Calculated properties

Calculations on the reaction C3H9OSi* + H2 → C3H10OSi + H* at a full inhibitor layer of (dimethylamino)trimethylsilane (bound by SiMe3(NMe2) + H* → SiC3H9* + C2H7N; 2.7 per nm²) on amorphous Al2O3 with 7.2 OH per nm² (1.11 nm² cell, gas at 10 Pa) with transition-state theory on rev-vdW-DF2//r²SCAN+rVV10 (remark: r2SCAN+rVV10 missed its lab check on layers' densities and losses; one patch of a glass that a learned potential made; the slab has a lower form) yield a k_B T² d ln k/dT for the reaction from the adsorbed state at 250 °C of 1.98 eV, a log10 of the rate constant from the adsorbed state in s⁻¹ at 250 °C of -8.8, a log10 of the reverse rate constant in s⁻¹ at 250 °C of 10.3 and a log10 of the reaction probability per impingement at T = 250 °C of -21.1.
Calculations on the gas-phase ion-pair formation e⁻ + SnEt3Cl → SnEt3⁺ + Cl⁻ + e⁻ with r²SCAN-D4//ωB97X-D3(BJ) (remark: not checked against measurements) yield a thermochemical threshold E_th(0 K) of 6.84 eV.